Calculations on the band of the O-H stretch of weakly hydrogen-bonded OH bonded to Si (the higher in wavenumber of 2 such; 3 modes per cell) at the reacting site before the step Al-O-H* + HfCl4 → Al-O-HfCl3* + HCl (earlier: AlMe3 monomer binds at O-H and loses Me as CH4, then H2O replaces the grafted group's Me with OH, releasing CH4 (twice)) on alpha-cristobalite SiO2 (101) surface carrying 4.9 × 10¹⁴ single silanols/cm² (1.6 nm² cell) with r2SCAN+rVV10 (remark: not checked against measurements) yield an infrared intensity (per cell, field normal to the surface) of 76 km/mol.